{"compound": "amorphous InGaZnO4 (a-InGaZnO4)", "system": "In atom (bonded to 5 O; 2.08 Å from the defect) at an O vacancy (charge +2; the missing O was bonded to 2 In and 1 Zn; nearest metals Zn at 2.0 Å, In at 2.1 Å, In at 2.3 Å, Zn at 2.7 Å and Zn at 3.1 Å)", "method": "LAK on r²SCAN geometries", "remark": "such values missed their lab check, which had only other elements; a learned potential made the glass; the sign means little, as η is near 1", "quadrupole coupling C_Q of ¹¹⁵In [MHz]": 178}